Formula, Symmetry, Theory, Result
Ba4Sn3O10, Cmce, "an optimally tuned hybrid (PBE-based, with a spin-orbit correction)", theoretical lowest direct band gap minus fundamental band gap from the optimally tuned hybrid 0.02 eV
tetragonal Cd1 Mg1 P4 Si2, I-4, "an optimally tuned hybrid (PBE-based, with a spin-orbit correction)", theoretical lowest direct band gap minus fundamental band gap from the optimally tuned hybrid 0.00 eV
Cu2SiSe3, Cc, "an optimally tuned hybrid (PBE-based, with a spin-orbit correction)", theoretical lowest direct band gap minus fundamental band gap from the optimally tuned hybrid 0.00 eV
tetragonal As1 Be1 Ca1 F1, P4/nmm, "an optimally tuned hybrid (PBE-based, with a spin-orbit correction)", theoretical lowest direct band gap minus fundamental band gap from the optimally tuned hybrid 0.00 eV
orthorhombic Al1 Ba1 La3 Mg1 O8, Amm2, "an optimally tuned hybrid (PBE-based, with a spin-orbit correction)", theoretical lowest direct band gap minus fundamental band gap from the optimally tuned hybrid 0.06 eV
tetragonal As2 Cd1, I4_122, "an optimally tuned hybrid (PBE-based, with a spin-orbit correction)", theoretical lowest direct band gap minus fundamental band gap from the optimally tuned hybrid 0.56 eV
anti-bixbyite Be3N2, -, an optimally tuned hybrid (PBE-based), theoretical lowest direct band gap minus fundamental band gap from the optimally tuned hybrid 0.00 eV; optimally tuned α_SR 29.2 %; spread of the WF selected for tuning 1.22 Å²
monoclinic Cl3 Y2, C2/m, "an optimally tuned hybrid (PBE-based, with a spin-orbit correction)", theoretical lowest direct band gap minus fundamental band gap from the optimally tuned hybrid 0.14 eV
tetragonal Ag2 Cu1 Nb1 Te4, P-42m, "an optimally tuned hybrid (PBE-based, with a spin-orbit correction)", theoretical lowest direct band gap minus fundamental band gap from the optimally tuned hybrid 0.54 eV